Simulation summary

Q: What does LDA on r2SCAN+rVV10 geometries give for a slab model of the antipolar orthorhombic Pbca Hf0.5Zr0.5O2 (210) surface (free-standing, 7 cation layers) (indexed with a = 10.0 Å, b = 5.2 Å, c = 5.1 Å, alternating Hf/Zr layers, no adsorbates) (remark: not checked against measurements)?
A: The E_surf (mean of both faces) is 1.90 J/m2, the total energy relative to the bulk m-phase (P21/c) is 648.1 meV per cation, the energy of the parent bulk crystal relative to the bulk monoclinic (P21/c) phase is 27.2 meV per cation and the abs(E_vac(top face) − E_vac(bottom face)) is 0.22 eV.

Q: What does HSE06 give for interstitial Ir in low quartz (silicon(IV) oxide) (N↑ − N↓ equivalent to 0 μB at q = +3 and 1 μB at q = +2, higher-lying local minimum at q = +2) (remark: an unsure charge correction)?
A: The (+3/+2) level relative to the valence band maximum is 0.34 eV and the (+3/+2) level's depth below the conduction band minimum is 7.49 eV.

Task: estimate the one-shot HSE06 on r2SCAN+rVV10 orbitals and geometries result for a free-standing (111) film of 2 cation layers cut from polar orthorhombic (Pca21) HfO2 (polar axis c, in-plane lattice relaxed, with areas as cut, bare, faces named by its polarization as cut) (remark: not checked against measurements; the film left that phase as it relaxed, and what it became depends on the search; the k-mesh can miss a band edge).
Answer: surface ionization energy at the positive end of the polarization 8.28 eV, ionization potential of the negatively polarized surface 8.28 eV, electron affinity (positive polarization face) 2.13 eV, E_vac − E_CBM at the negative polar face 2.13 eV and calculated electronic band gap (counting any surface states) 6.16 eV

Q: What does r2SCAN give for a F-on-N substitution paired with a B-on-Ga substitution in wurtzite gallium mononitride [P6_3mc, No. 186] (charge 0, C3v symmetry, local vibrational mode: the 2nd highest of 5, 2-fold degenerate) (remark: may lie within the host's longitudinal optical band)?
A: The change in harmonic wavenumber when the defect's boron-11 atom is replaced by boron-10 is 21.4 cm^-1.

Q: What does r2SCAN give for interstitial C at the coincidence interface of Si-terminated NiSi2(111) with Ta-terminated WC-type TaN(0001) (one solute atom per 0.88 nm², matched at 7:12 surface cells, rotated by 10.9°, TaN strained by -1% and -1%) (remark: not checked against measurements; an idealized interface, with no sites tried inside the TaN; the host has moments that may be an artifact; the conductor would break within itself first)?
A: The energy to move a solute from an interstitial site in bulk NiSi2 to the NiSi2 fracture surface (negative if bound) is -1.31 eV.

Task: estimate the rev-vdW-DF2 result for HCl adsorbed on Rh(111) precovered with 6.0 Cl per nm² (1.01 nm² cell).
Answer: Bader charge on the adsorbate (net) 0.07 e, work function shift upon adsorption -0.13 eV and harmonic ν_max of the adsorbate 2275 cm^-1

Task: estimate the r2SCAN+rVV10 result for monoclinic (P21/c) ZrO2 with Gd on 6.25% of the cation sites, Ge on 3.12% of the cation sites and compensating vacancies on 1.56% of the O sites (stress-free, one quasi-random Zr29Gd2GeO63 cell) (remark: not checked against measurements).
Answer: shortest edge length of the pseudo-cubic unit cell 5.165 Å, intermediate pseudo-cubic cell parameter 5.236 Å and longest cell edge in the pseudocubic setting 5.318 Å

Q: What does ωB97X-D3(BJ) give for gaseous GaH(OMe)2 (name: hydridodimethoxogallium)?
A: The Hirshfeld atomic charge of Ga is 0.60 e, the Hirshfeld charge of the lone H atom attached to the central Ga atom is -0.09 e, the minimum Hirshfeld charge of any OMe ligand is -0.26 e and the most positive Hirshfeld fragment charge of a methoxo (OCH₃) ligand is -0.25 e.

Q: What does RPA@PBEsol//r2SCAN+rVV10 give for AlMe2Cl adsorbed on hydroxylated bixbyite Y2O3(111), with 3.1 bridging OH per nm² (coverage 0.52 per nm², intact) (remark: not checked against measurements; counts from the monomer, though the vapour can be largely dimers)?
A: The adsorption energy (negative if bound) is -3.09 eV.

Q: What does DD-PBE0 give for an O vacancy with two H inside, in amorphous InGaZnO (cation ratio In:Ga:Zn = 1:3:2) (remark: a learned potential made the glass; not checked against measurements)?
A: The standard deviation over sites of the lowest single-hop migration barrier for H moving between metal atoms, charge state 0 is 0.34 eV, the site-to-site SD of min. single-hop barrier (2 metal-bound H → H2, charge 0) is 0.17 eV and the SD across sites of the lowest single-hop E_a (2 M–H → M–H + OH, charge state 0) is 0.55 eV.

Task: estimate the r2SCAN+rVV10//rev-vdW-DF2 result for SiHSiH adsorbed on the Mo (321) facet (remark: the same calculation in rev-vdW-DF2 missed its lab check).
Answer: formation energy (reference species: SiH4(g), H2(g)) -3.82 eV

Task: estimate the optB88-vdW//r2SCAN+rVV10 result for the reaction O-H* + RuO4 → O* and (RuO4·H)* on OH-covered Cu2O(100) (5.6 bridging OH per nm²), a model for native Cu oxide (simulation cell cross-section 1.43 nm²) (remark: r2SCAN+rVV10 missed its lab check on barriers).
Answer: apparent barrier (transition state vs. separated reactants) -1.02 eV